Simulation summary

At the r²SCAN level, an O atom (bonded to 2 In, 1 Ga and 1 Zn; 2.88 Å from the defect) at an O vacancy (charge 0; the missing O was bonded to 3 In and 1 Ga; nearest metals Ga at 1.8 Å, In at 2.0 Å, In at 2.3 Å, In at 2.6 Å and Ga at 3.6 Å) in am-InGaZnO4 (remark: such values missed their lab check; a learned potential made the glass; it may ionize in a larger cell) shows a ¹⁷O quadrupolar coupling constant C_Q of 4.33 MHz and a ηQ of 0.57.